Calculated properties

[DFT-LDA] Ga4Sb3N [Pm-3m]: volume per atom = 19.9 Å³ per atom
[DD-r2SCANH] tin disulfide [Fd-3m]: calculated electronic band gap = 2.41 eV [experiment: SnS2 (P-3m1): band gap = 2.22 eV (single crystal, n-type, grown by chlorine vapor transport)]
[DFT (r2SCAN)] bismuth gallium iron oxide (BiGa2FeO6) [R3] (remark: not the ground state): θD from elastic constants = 458.4 K
[DFT-LDA] Al4SeS3 [Cm]: hole effective mass mh* harmonically averaged over directions = 0.499 m₀